{"compound": "clean AlN(10-10)", "system": "ordered monolayer of the thiol C10H5F17S (R-SH → RS* + H*, R = 1H,1H,2H,2H-perfluorodecyl, H* on a surface anion), Γ = 2.16 molecules nm⁻², 1/cell", "method": "rev-vdW-DF2", "remark": "not checked against measurements", "grafting energy per molecule from the vapour onto the ungrafted surface (favourable when negative) [eV]": -3.78, "energy change per unit area on reaction of the gas with the uncoated surface (negative if energy is released) [eV/nm²]": -8.2}
{"compound": "Si/Ag(110) (single adatom)", "method": "r²SCAN+rVV10", "shortest distance to an Ag atom at the most stable adsorption site [Å]": 2.54, "height above the topmost atom of the clean surface at the most stable adsorption site [Å]": 0.99, "Bader partial charge at the energetically preferred site [e]": 0.13, "unsigned Hirshfeld spin moment of the adatom in its ground-state adsorption site [μB]": 0.00}
{"compound": "amorphous indium-gallium oxide (1:5 In:Ga)", "system": "Ga atom (bonded to 5 O; 3.50 Å from the defect) at interstitial H (charge -1; as H on metal; nearest metals Ga at 1.5 Å, Ga at 3.0 Å, Ga at 3.0 Å, Ga at 3.2 Å and Ga at 3.3 Å)", "method": "r2SCAN", "remark": "not checked against measurements; a learned potential made the glass; usually not the lowest form at this charge; without the cell's charged background, about 0.2 eV higher per unit of positive charge; with the core hole its sign may differ", "initial-state contribution to the Ga 1s binding energy shift from the average over Ga atoms in the defect-free film [eV]": -0.02, "initial-state ΔBE(Ga 1s) vs. the same atom without the defect [eV]": -0.12}
{"compound": "InAl3P4", "space_group": "P-43m", "system": "B_P, alloy with ordered site occupancies, growth conditions best suited to forming the defect, μ_B − μ_B(elemental) = -0.25 eV, μ_P − μ_P(elemental) = -0.76 eV", "method": "r²SCAN with HSE06 band edges", "remark": "not converged with the cell's size; the defect may not keep this charge in a larger cell; not checked against measurements", "formation energy at the VBM for charge state +2 [eV]": 3.94}
{"compound": "amorphous In-Ga-Zn oxide (In:Ga:Zn = 1:3:6)", "system": "O atom (bonded to 1 In, 1 Ga and 2 Zn; 2.50 Å from the defect) at an O vacancy with one H 3.7 Å away (charge -1; as H on metal; the missing O was bonded to 1 Ga and 3 Zn; the metals nearest to the vacant site are Ga at 1.3 Å, Ga at 1.7 Å, Zn at 2.3 Å, Zn at 3.3 Å and Zn at 3.4 Å)", "method": "r2SCAN", "remark": "such values missed their lab check; a learned potential made the glass; metals trap two of the electrons, and in HSE06 such forms are almost never as stable as charge +1; the sign means little, as η is near 1", "electric quadrupole coupling constant C_Q of the O-17 nucleus [MHz]": -1.84, "EFG tensor asymmetry": 0.98}
{"compound": "the reaction Hf(NH2)CpCl* → Hf(HCl)Cp(NH)* on Hf/N-terminated HfN(100)", "method": "harmonic transition-state theory on rev-vdW-DF2", "remark": "this method missed its lab check on barriers; the path's real top is probably higher; probably too high; only an estimate, as no saddle converged", "log10 of the forward rate coefficient in s⁻¹ at 200 °C": -18.5, "log10 of the forward rate coefficient in s⁻¹ at 300 °C": -12.9, "log10 of the forward rate coefficient in s⁻¹ at 400 °C": -8.9}
{"compound": "dimerized Si0.5Ge0.5(100)-(2×1) with all dimer atoms singly capped by hydrogen", "system": "etch step (*Si)GeH3 → *SiH + GeH2(g) (GeH2 leaving; once the site has reacted with 2 H2), Ge center with initial d(Ge–H) = 1.53, 1.53, 1.54 Å and d(Ge–Si) = 2.40 Å, breaking both the 1.53 and 2.40 Å bonds, cell area 1.22 nm²", "method": "r²SCAN+rVV10", "remark": "its k-points omit Γ, so the gap may be too wide; one random arrangement of the alloy", "theoretical thin-slab bandgap (before the etch step, surface states included) [eV]": 1.81}
{"compound": "rutile SnO2", "system": "Mg_Sn, μ_tot(q = 0) = 2 μB, μ_tot(q = -1) = 1 μB", "method": "r2SCAN", "remark": "the spin is unsure; a lower electronic state was found; depends on the cell's size; from an extrapolated curve; such barriers missed their lab check, and real ones can be far lower", "classical barrier for electron capture at charge state 0 (configuration-coordinate diagram) [eV]": 1.06}
{"compound": "W diffusion along the Σ13 (31-40)[0001] symmetric tilt grain boundary in hcp Ru", "method": "PBEsol", "remark": "the same calculation in r2SCAN missed its lab check", "diffusion barrier of the W_RuV_Ru pair along [0001] [eV]": 1.70, "diffusion barrier of the W_RuV_Ru pair along [5-720] [eV]": 1.73, "Em of the W interstitial/interstitialcy along [0001] [eV]": 0.91}
{"compound": "α-cristobalite SiO2(101) with 4.9 Q3 silanols (single Si-OH) per nm²", "system": "reaction O-Ni(C5H5)* + NH3 → O-Ni(NH2)* + CpH (co-reactant's ligand exchange; following O-H* + NiCp2 → O-Ni(C5H5)* + CpH; the grafted Ni is bonded to one O of the surface), 1.63 nm² supercell", "method": "rev-vdW-DF2//r²SCAN+rVV10", "remark": "not checked against measurements", "binding energy before reaction (negative if bound) [eV]": -0.88, "reaction energy from separated reactants to separated products [eV]": 1.43, "ΔE_rxn from the separated reactants to the separated products, at the most favourable site found [eV]": 1.22, "reaction energy from separated reactants to adsorbed products, before desorption [eV]": 0.56, "desorption energy of the volatile product [eV]": 0.87}
{"compound": "V_O–N complex near the Al2SiO5/GaN(0001) interface", "system": "0.8 Å inside the a-Al2SiO5 layer, measured from interface 1 with the Ga-face (0001) of GaN", "method": "HISS", "remark": "one site in one model; the same calculation in HSE06 missed its lab check", "+2/0 CTL relative to the GaN VBM [eV]": 1.57, "0/-1 CTL relative to the GaN VBM [eV]": 2.65}
{"compound": "monoclinic-phase WO3(001) with no adsorbates", "system": "reaction TiCl4 → TiCl3* + Cl* (dissociative adsorption), 1.08 nm² supercell", "method": "transition-state theory on r²SCAN+rVV10", "remark": "this method missed its lab check on barriers", "log₁₀ of the first-order rate constant for reaction from the adsorbed state, in s⁻¹, at 100 °C": 6.5, "log₁₀ of the first-order rate constant for reaction from the adsorbed state, in s⁻¹, at 200 °C": 7.8, "log₁₀ of the first-order rate constant for reaction from the adsorbed state, in s⁻¹, at 300 °C": 8.6, "log₁₀ of the first-order rate constant for reaction from the adsorbed state, in s⁻¹, at 400 °C": 9.2}
{"compound": "hydroxylated monoclinic HfO2(-111), with 2.3 terminal OH and 2.3 bridging OH per nm², after 3.1 exchanges per nm² of OH for Cl", "system": "one impact of a neutral 50 eV Ar atom, incident along the normal, aimed at a point 0.1 Å from the highest Hf atom, on a line that passes 1.87 Å from O at the top and 0.10 Å from Hf 1.0 Å below the top, slab at 0 K", "method": "r²SCAN molecular dynamics", "remark": "the pseudopotentials make the closest collision's repulsion too high; one trajectory, not a mean", "max. Ar depth relative to the highest host atom (positive below, negative above) [Å]": -0.34, "projectile–Cl distance of closest approach [Å]": 2.45, "projectile–H distance of closest approach [Å]": 2.25, "projectile–Hf distance of closest approach [Å]": 1.38, "projectile–O distance of closest approach [Å]": 2.01}
{"compound": "HfZrO4", "space_group": "Pc", "system": "W_Hf-La_Zr, polar orthorhombic phase, Hf and Zr in alternate (001) planes, charge -2, spin 3/2, about C1 symmetry, nucleus: Zr with 7 O at 2.05 to 2.25 Å, 3.38 Å from the atom with the most spin", "method": "DD-PBE0 on HSE06 geometries", "remark": "not checked against measurements", "quadrupole interaction constant eQV_zz/h for zirconium-91 [MHz]": -15.9}
{"compound": "an O vacancy with added H near the interface of Al2O3 on GaN(0001)", "system": "4.8 Å into the amorphous Al2O3 from interface 1, the Ga face, (0001), of GaN against Al2O3", "method": "HSE06", "remark": "one site in one model; this method missed its lab check", "a_iso (27Al, atom with the most spin, q = 0) [MHz]": 923.3}
{"compound": "amorphous gallium-zinc oxide (1:5 Ga:Zn)", "system": "O atom (bonded to 4 Zn at 1.95 to 2.01 Å), defect-free, melt-quenched sample 6", "method": "r2SCAN", "remark": "such values missed their lab check; a learned potential made the glass", "electric quadrupole coupling constant C_Q of the O-17 nucleus [MHz]": 2.14, "EFG tensor asymmetry": 0.81}